DFT-r2SCAN predicts that the (210) surface of TaMnCo4 (space group F-43m) has a surface energy of 2.78 J/m2.
r²SCAN+rVV10 predicts that the (0001) surface of PbS2 (space group P-3m1) has a surface energy of 0.16 J/m2.